First-principles data

Within LDA, a neutral Al vacancy in Ga3AlSe2S2 (P3m1) (32-atom cell) (remark: doubtful: the moment doesn't fit the electron count, so bands are partly filled on this k-mesh) is found to have a net spin moment of the cell of 0.601 μB and a largest spin moment on one atom of 0.061 μB.

Within r2SCAN+D3(BJ), a neutral missing Y atom (VY) (6-fold site) in Y2SSe2 (No. 63) (supercell of 30 atoms) (remark: doubtful) is found to have a net spin moment of the cell of 0.111 μB and a largest spin moment on one atom of 0.018 μB.

A substitutional Hg impurity at the In site (HgIn) in cesium rubidium indium iodide Cs2RbInI4 (No. 10) (1/4 substitution) was studied in r2SCAN+D4, where its net spin moment of the cell equals 1 μB and its largest spin moment on one atom equals 0.449 μB.

Br substituting for O (next to 6 Ba) in Ba3SiO5 (I4/mcm) (1 in 20) was studied in GGA-PBEsol (remark: doubtful: the moment doesn't fit the electron count, so bands are partly filled on this k-mesh), where its net spin moment of the cell equals 0.716 μB and its largest spin moment on one atom equals 0.021 μB.

A substitutional Ag impurity at the Ca site (AgCa) in BaCa2MgSi2O8 (No. 147) (1/6 substitution) was studied in SOGGA, where its net spin moment of the cell equals 0.999 μB and its largest spin moment on one atom equals 0.372 μB.

Te substituting for Br in a sheet of YFBr2 (1 in 18) was studied in LDA, where its net spin moment of the cell equals 1 μB and its largest spin moment on one atom equals 0.875 μB.

A neutral missing As atom (VAs) (site 4 of 4) in Ga2Al3PAs4 (No. 160) (supercell of 70 atoms) was studied in MVS (remark: doubtful: the moment doesn't fit the electron count, so bands are partly filled on this k-mesh), where its net spin moment of the cell equals 1.297 μB and its largest spin moment on one atom equals 0.238 μB.

The neutral Mn self-interstitial (Mn_i) in Ba2PoMnO6 (No. 225) (supercell of 40 atoms) was studied in TPSS (remark: not the ground state; doubtful), where its net spin moment of the cell equals 13 μB and its largest spin moment on one atom equals 3.473 μB.

Within r²SCAN, a neutral missing Zn atom (VZn) (next to 4 S) in Cd4Zn2S5Te (No. 156) (supercell of 36 atoms) (remark: doubtful: the moment doesn't fit the electron count, so bands are partly filled on this k-mesh) is found to have a net spin moment of the cell of 1.04 μB and a largest spin moment on one atom of 0.271 μB.

A substitutional Si impurity at the As site (SiAs) (site 3 of 6) in In2Al5As6Sb (No. 160) (16.7% Si doping) was studied in r2SCAN+D3(BJ) (remark: doubtful), where its net spin moment of the cell equals 0.102 μB and its largest spin moment on one atom equals 0.059 μB.

Within r²SCAN, a neutral Na vacancy (10-fold site) in Na4CdAs2 (R-3m) (28-atom cell) (remark: doubtful) is found to have a net spin moment of the cell of 0.234 μB and a largest spin moment on one atom of 0.022 μB.

Within r2SCAN+D3(BJ)-ATM, a substitutional Sb impurity at the Zn site (SbZn) in KZn2BO3Br2 (No. 155) (1/14 substitution) is found to have a net spin moment of the cell of 1 μB and a largest spin moment on one atom of 0.202 μB.

A neutral missing Ca atom (VCa) in portlandite CaH2O2 (supercell of 45 atoms) was studied in GGA-PBEsol, where its net spin moment of the cell equals 2 μB and its largest spin moment on one atom equals 0.081 μB.

Zn substituting for Al in SrAl2S4 (Cccm) (1 in 12) was studied in HSE06 (remark: doubtful), where its net spin moment of the cell equals 0.500 μB and its largest spin moment on one atom equals 0.121 μB.

Within HISS, Cr substituting for Ta (6-fold site) in TaN (P-62m) (16.7% Cr) (remark: doubtful: the cells may differ in a second way, such as a distortion that only some of them made, so their differences needn't come from the stated change) is found to have a net spin moment of the cell of 1.26 μB and a largest spin moment on one atom of 2.306 μB.

Within r²SCAN, a neutral Li interstitial defect (Li_i) in strontium molybdenum fluoride SrMoF6 (No. 149) (supercell of 24 atoms) is found to have a net spin moment of the cell of 7 μB and a largest spin moment on one atom of 1.488 μB.

Mo on a lattice site (MoSe) in gray Se (5.56% Mo doping) was studied in HSE06, where its net spin moment of the cell equals 2 μB and its largest spin moment on one atom equals 1.796 μB.

Within r2SCAN+rVV10, Pb substituting for Ga in Ga2Si2O7 (C2/m) (1 in 8) is found to have a net spin moment of the cell of 1 μB and a largest spin moment on one atom of 0.210 μB.

Mn substituting for W in scheelite SrWO4 (I41/a) (1 in 8) was studied in r2SCAN+rVV10, where its net spin moment of the cell equals 1 μB and its largest spin moment on one atom equals 0.797 μB.

A substitutional Nb impurity at the Si site (NbSi) in zinc blende Si0.5Ge0.5 (1/27 substitution) was studied in CAM-B3LYP, where its net spin moment of the cell equals 1 μB and its largest spin moment on one atom equals 0.690 μB.

A substitutional Mo impurity at the Sc site (MoSc) in hexagonal delafossite ScCuO2 (1/8 substitution) was studied in AK13, where its net spin moment of the cell equals 2.998 μB and its largest spin moment on one atom equals 2.661 μB.

Within r2SCAN+D4, a neutral missing Cd atom (VCd) in magnesium cadmium zinc oxide Mg2CdZn5O8 (No. 156) (supercell of 64 atoms) (remark: doubtful: the moment doesn't fit the electron count, so bands are partly filled on this k-mesh) is found to have a net spin moment of the cell of 1.707 μB and a largest spin moment on one atom of 0.755 μB.

Within r²SCAN, a substitutional W impurity at the Si site (WSi) in thortveitite-type In2Si2O7 (16.7% W doping) is found to have a net spin moment of the cell of 1.926 μB and a largest spin moment on one atom of 0.795 μB.

Within AM05, a substitutional Ir impurity at the Nb site (IrNb) in cubic double perovskite Sr2AlNbO6 (1/4 substitution) is found to have a net spin moment of the cell of 1.999 μB and a largest spin moment on one atom of 1.026 μB.

Within mBEEF, a neutral missing Zn atom (VZn) in magnesium cadmium zinc oxide MgCdZnO3 (No. 115) (supercell of 48 atoms) is found to have a net spin moment of the cell of 1.998 μB and a largest spin moment on one atom of 0.423 μB.

Within r2SCAN+rVV10, a substitutional Mo impurity at the Sr site (MoSr) in strontium aluminum oxide SrAl4O7 (No. 15) (1/4 substitution) is found to have a net spin moment of the cell of 4 μB and a largest spin moment on one atom of 2.597 μB.

Within r²SCAN, the neutral Rh self-interstitial (Rh_i) in cesium rhodium selenide CsRhSe2 (No. 164) (supercell of 36 atoms) is found to have a net spin moment of the cell of 1 μB and a largest spin moment on one atom of 0.473 μB.

A substitutional Nb impurity at the In site (NbIn) in delafossite CuInO2 (No. 166) (1/7 substitution) was studied in GGA-PBEsol (remark: doubtful), where its net spin moment of the cell equals 0.416 μB and its largest spin moment on one atom equals 0.266 μB.

A substitutional Te impurity at the Al site (TeAl) in Rh2O3(II)-type Al2O3 (1/16 substitution) was studied in r²SCAN, where its net spin moment of the cell equals 1 μB and its largest spin moment on one atom equals 0.219 μB.

Within r2SCAN+D3(BJ), H substituting for O (site 1 of 3) in SO3 (P21/c) (1 in 24) is found to have a net spin moment of the cell of 1 μB and a largest spin moment on one atom of 0.190 μB.

A substitutional In impurity at the Pb site (InPb) in lead titanium oxide PbTi3O7 (No. 11) (1/4 substitution) was studied in GGA-PBEsol (remark: doubtful: the cell isn't fully relaxed), where its net spin moment of the cell equals 0.533 μB and its largest spin moment on one atom equals 0.070 μB.

A neutral missing Se atom (VSe) in cesium chromium selenide CsCrSe2 (No. 166) (supercell of 52 atoms) was studied in r²SCAN, where its net spin moment of the cell equals 41 μB and its largest spin moment on one atom equals 3.493 μB.